1. BCl₃ adsorbed on hydroxylated m-HfO₂(1̄11), 2.3 terminal + 2.3 bridging OH nm⁻², coverage 0.76 × 10¹⁴ cm⁻², molecular state: rev-vdW-DF2//r²SCAN+rVV10 (remark: not checked against measurements; a bond of the surface opens) adsorption energy, negative when adsorption is favourable -2.06 eV